DFT results

* Br6 Ga1 K2 Y1 in R3: r²SCAN+rVV10 K 3p orbital occupancy per atom 6.0, occupied K 3p band center relative to the valence band maximum -12.84 eV, Y 4d orbital occupancy per atom 1.7, Ga 4s orbital occupancy per atom 1.9, occupied Ga 4s band center relative to the valence band maximum -2.82 eV, Ga 4p orbital occupancy per atom 0.9
* Ni1 O6 Sc2 Sn1 in R3: r²SCAN+U Sn 5p orbital occupancy per atom 0.9, occupied Sn 5p band center relative to the valence band maximum -3.82 eV, O 2p orbital occupancy per atom 5.1, occupied O 2p band center relative to the valence band maximum -2.17 eV
* B2 Eu1 F8 in C2/m: r2SCAN meta-GGA Eu 5d orbital occupancy per atom 0.5, occupied Eu 5d band center relative to the valence band maximum -9.04 eV, Eu 4f orbital occupancy per atom 7.0, occupied Eu 4f band center relative to the valence band maximum -0.06 eV, B 2p orbital occupancy per atom 0.8, occupied B 2p band center relative to the valence band maximum -10.74 eV
* Bi1 Mn1 Se2 in R3̄m: r²SCAN+rVV10 Se 4p orbital occupancy per atom 4.7, normalized first moment of the occupied Se 4p projected density of states about EF -3.41 eV
* In1 Rh3 Sn2 Y3 in Amm2: r2SCAN meta-GGA Y 4d orbital occupancy per atom 2.0, normalized first moment of the occupied Y 4d projected density of states about EF -2.36 eV, Rh 4d orbital occupancy per atom 8.5, normalized first moment of the occupied Rh 4d projected density of states about EF -2.29 eV, In 5s orbital occupancy per atom 1.1, normalized first moment of the occupied In 5s projected density of states about EF -5.92 eV
* C₃H₄KN₃O₄ in C2/m: r²SCAN+rVV10 K 3p orbital occupancy per atom 6.0, occupied K 3p band center relative to the valence band maximum -10.48 eV, C 2p orbital occupancy per atom 1.8, occupied C 2p band center relative to the valence band maximum -6.25 eV, O 2p orbital occupancy per atom 4.8, occupied O 2p band center relative to the valence band maximum -2.63 eV
* Sb2C4O5F12 in C2/c: r²SCAN+rVV10 O 2p orbital occupancy per atom 4.7, occupied O 2p band center relative to the valence band maximum -2.92 eV, F 2p orbital occupancy per atom 5.4, occupied F 2p band center relative to the valence band maximum -2.80 eV
* Pt1 Rh1 Ru1 Ta1 in Pmmm: r2SCAN meta-GGA Pt 5d orbital occupancy per atom 8.7, normalized first moment of the occupied Pt 5d projected density of states about EF -4.35 eV
* As2 Cl1 Se2 in P1̄: r²SCAN+rVV10 As 4s orbital occupancy per atom 1.8, occupied As 4s band center relative to the valence band maximum -9.99 eV, As 4p orbital occupancy per atom 2.8, Se 4p orbital occupancy per atom 4.3, occupied Se 4p band center relative to the valence band maximum -2.30 eV, Cl 3p orbital occupancy per atom 5.3
* Co2 Ru1 Sc4 in R3̄m: r2SCAN meta-GGA Sc 3d orbital occupancy per atom 1.9, normalized first moment of the occupied Sc 3d projected density of states about EF -1.53 eV, Co 3d orbital occupancy per atom 8.0, normalized first moment of the occupied Co 3d projected density of states about EF -1.30 eV, Ru 4d orbital occupancy per atom 7.6, normalized first moment of the occupied Ru 4d projected density of states about EF -1.95 eV
* La1 N3 Np1 in Imma: r2SCAN meta-GGA Np 5f orbital occupancy per atom 3.8, occupied Np 5f band center relative to the valence band maximum -1.51 eV, N 2p orbital occupancy per atom 3.7, occupied N 2p band center relative to the valence band maximum -2.38 eV
* Ge1 Ir1 Zr1 in Pnma: r2SCAN meta-GGA Zr 4d orbital occupancy per atom 3.1, normalized first moment of the occupied Zr 4d projected density of states about EF -2.66 eV, Ir 5d orbital occupancy per atom 8.0, normalized first moment of the occupied Ir 5d projected density of states about EF -3.33 eV, Ge 4s orbital occupancy per atom 1.3, normalized first moment of the occupied Ge 4s projected density of states about EF -9.95 eV
* Ce1 Rb2 Sc1 Se4 in P2/m: r²SCAN+rVV10 Se 4p orbital occupancy per atom 4.9, occupied Se 4p band center relative to the valence band maximum -2.95 eV
* HfZrTiPd4As4 in Pm: r2SCAN meta-GGA Hf 5d orbital occupancy per atom 3.1, normalized first moment of the occupied Hf 5d projected density of states about EF -3.27 eV, Zr 4d orbital occupancy per atom 3.1, normalized first moment of the occupied Zr 4d projected density of states about EF -2.94 eV, Ti 3d orbital occupancy per atom 2.8, normalized first moment of the occupied Ti 3d projected density of states about EF -2.23 eV
* BiCu2Se3 in C2/m: r²SCAN+rVV10 Bi 6s orbital occupancy per atom 1.9, normalized first moment of the occupied Bi 6s projected density of states about EF -10.63 eV, Bi 6p orbital occupancy per atom 2.4, Cu 3d orbital occupancy per atom 9.7, normalized first moment of the occupied Cu 3d projected density of states about EF -2.37 eV, Se 4p orbital occupancy per atom 4.6
* V8Al7 in P42/mnm: r2SCAN meta-GGA V 3d orbital occupancy per atom 4.0, normalized first moment of the occupied V 3d projected density of states about EF -1.50 eV, Al 3p orbital occupancy per atom 2.4, normalized first moment of the occupied Al 3p projected density of states about EF -3.39 eV
* LaCu2Ga in P63/mmc: r2SCAN meta-GGA Ga 4s orbital occupancy per atom 1.2, normalized first moment of the occupied Ga 4s projected density of states about EF -6.93 eV, Ga 4p orbital occupancy per atom 2.7, normalized first moment of the occupied Ga 4p projected density of states about EF -2.58 eV
* Au1 Cs1 S1 in Cmcm: r²SCAN+rVV10 Cs 5p orbital occupancy per atom 6.0, occupied Cs 5p band center relative to the valence band maximum -8.61 eV, Au 5d orbital occupancy per atom 9.6, occupied Au 5d band center relative to the valence band maximum -3.49 eV, S 3p orbital occupancy per atom 5.0, occupied S 3p band center relative to the valence band maximum -2.63 eV
* Ba3Sc2NbO9 in P-3m1: r2SCAN meta-GGA O 2p orbital occupancy per atom 5.1, normalized first moment of the occupied O 2p projected density of states about EF -1.71 eV
* K1 Mo1 O8 S2 in P3̄: r²SCAN+U K 3p orbital occupancy per atom 6.0, occupied K 3p band center relative to the valence band maximum -11.96 eV, Mo 4d orbital occupancy per atom 4.0, occupied Mo 4d band center relative to the valence band maximum -2.69 eV, S 3p orbital occupancy per atom 1.2, occupied S 3p band center relative to the valence band maximum -7.31 eV
* Ag1 Al2 Se4 in I4̄: r²SCAN+rVV10 Ag 4d orbital occupancy per atom 9.7, normalized first moment of the occupied Ag 4d projected density of states about EF -3.36 eV, Al 3p orbital occupancy per atom 1.7, Se 4p orbital occupancy per atom 4.6, normalized first moment of the occupied Se 4p projected density of states about EF -2.22 eV
* Al6 La1 Mn6 in Imm2: r2SCAN meta-GGA La 5d orbital occupancy per atom 2.7, normalized first moment of the occupied La 5d projected density of states about EF -2.39 eV, La 4f orbital occupancy per atom 0.2, normalized first moment of the occupied La 4f projected density of states about EF -1.55 eV, Mn 3d orbital occupancy per atom 5.6, normalized first moment of the occupied Mn 3d projected density of states about EF -2.87 eV
* Cl1 Ho1 O4 W1 in C2/m: r2SCAN meta-GGA Cl 3p orbital occupancy per atom 5.5, occupied Cl 3p band center relative to the valence band maximum -1.06 eV
* Eu1 Ge4 In2 Ir4 in I4̄2m: r2SCAN meta-GGA Ge 4p orbital occupancy per atom 2.7, occupied Ge 4p band center relative to the valence band maximum -3.90 eV